Computed values

* CaCu2GaGe in Imm2, neutral Cu-on-Ge antisite, 25-atom cell, from the pure elements: MACE-MPA-0 (machine-learned potential) defect formation energy 0.81 eV
* MnCsO6At in P312, no. 149, neutral Cu at an interstitial site, 27-atom host supercell, chemical potentials taken from the elemental phases: HSE06 (remark: doubtful: it includes the strain energy of another functional's geometry) defect formation energy 1.78 eV
* SrBiNO5 in P1, neutral O vacancy (site 5 of 6), 32-atom cell, from the pure elements: r²SCAN defect formation energy 4.12 eV
* AgRaLiAs2 in I-4m2, no. 119, neutral Ag on the Li site, 25-atom host supercell, chemical potentials taken from the elemental phases: PET-MAD-S 1.6 (machine-learned potential) defect formation energy 1.33 eV
* ReTa2S5Se in Cm, no. 8, neutral S on the Se site, 36-atom host supercell, chemical potentials taken from the elemental phases: optB88-vdW (remark: doubtful: it includes the strain energy of another functional's geometry) defect formation energy -0.75 eV
* La2GeMoO8 in I-4, no. 82, neutral La monovacancy (site 2 of 2), 24-atom host supercell, chemical potentials taken from the elemental phases: PBEsol defect formation energy 13.66 eV
* Al2Mo4WTa in R-3m, no. 166, neutral Al on the Mo site (8-fold site), 32-atom host supercell, chemical potentials taken from the elemental phases: HSE06 (remark: doubtful: it includes the strain energy of another functional's geometry) defect formation energy -1.22 eV
* Au2Sn3 in P63/mmc, neutral Au vacancy, 40-atom cell, Sn-rich: PBEsol defect formation energy 0.29 eV
* Ni3Pt2Co3 in P-4m2, no. 115, neutral Pt on the Co site (next to 2 Co, 6 Ni and 4 Pt), 32-atom host supercell, chemical potentials taken from the elemental phases: r²SCAN defect formation energy 0.17 eV
* ZrPt6Zn5 in C2/m, neutral Zr-on-Pt antisite (next to 4 Pt, 7 Zn and 1 Zr), 36-atom cell, from the pure elements: PET-MAD-S 1.6 (machine-learned potential) defect formation energy 1.01 eV
* Ga4In2As5Sb in C2, no. 5, neutral native As interstitial, 24-atom host supercell, chemical potentials taken from the elemental phases: optB88-vdW (remark: doubtful: it includes the strain energy of another functional's geometry) defect formation energy 3.08 eV
* CuNi4Ti in F-43m, no. 216, neutral Cu monovacancy, 24-atom host supercell, chemical potentials taken from the elemental phases: SevenNet-0 (machine-learned potential) defect formation energy 1.47 eV
* Pt6Mg2B in P4/mmm, no. 123, neutral Ar at an interstitial site, 36-atom host supercell, chemical potentials taken from the elemental phases: PET-OMat-S (machine-learned potential) defect formation energy 5.23 eV
* Zn8Ca3Sr in P3m1, no. 156, neutral Sr on the Ca site (next to 3 Ca, 1 Sr and 12 Zn), 36-atom host supercell, chemical potentials taken from the elemental phases: LDA (remark: doubtful: it includes the strain energy of another functional's geometry) defect formation energy 0.19 eV
* Sn2In6Ag3Au5 in Pmm2, no. 25, neutral In monovacancy (site 2 of 4), 32-atom host supercell, chemical potentials taken from the elemental phases: HSE06 (remark: doubtful: it includes the strain energy of another functional's geometry) defect formation energy 0.94 eV
* AgGeTaO5 in C2/c, no. 15, neutral Ge monovacancy, 32-atom host supercell, chemical potentials taken from the elemental phases: optPBE-vdW (remark: doubtful: it includes the strain energy of another functional's geometry) defect formation energy 7.43 eV
* Zn2AgAu2Sr in P-3m1, no. 164, neutral Sr monovacancy, 36-atom host supercell, chemical potentials taken from the elemental phases: HSE06 (remark: doubtful: it includes the strain energy of another functional's geometry) defect formation energy 3.22 eV
* Ni5Ti5Ge6 in Pm, no. 6, neutral Ti on the Ni site (site 4 of 4), 32-atom host supercell, chemical potentials taken from the elemental phases: HSE06 (remark: doubtful: it includes the strain energy of another functional's geometry) defect formation energy -0.42 eV
* ZnCu8Mg3 in Cm, no. 8, neutral Cu monovacancy (site 2 of 6), 36-atom host supercell, chemical potentials taken from the elemental phases: r2SCAN+D3(BJ) (remark: doubtful: it includes the strain energy of another functional's geometry) defect formation energy 1.35 eV
* PtRuBaO6 in P312, no. 149, neutral O monovacancy, 27-atom host supercell, chemical potentials taken from the elemental phases: PBEsol (remark: doubtful) defect formation energy 2.23 eV
* TaFePb2O6 in Amm2, no. 38, neutral Pb monovacancy, 30-atom host supercell, chemical potentials taken from the elemental phases: r2SCAN+rVV10 (remark: not the ground state; doubtful: it includes the strain energy of another functional's geometry) defect formation energy 3.53 eV
* Zn6Ag5La3 in C2/m, no. 12, neutral C at an interstitial site, 28-atom host supercell, chemical potentials taken from the elemental phases: SevenNet-0 (machine-learned potential) defect formation energy 2.01 eV
* Al3Ga4InN8 in Pm, no. 6, neutral Ga monovacancy (site 4 of 4), 64-atom host supercell, chemical potentials taken from the elemental phases: r²SCAN defect formation energy 7.55 eV
* Zn3Cd2Mg3O8 in Cm, no. 8, neutral Mg monovacancy (site 1 of 3), 32-atom host supercell, chemical potentials taken from the elemental phases: PBEsol defect formation energy 8.30 eV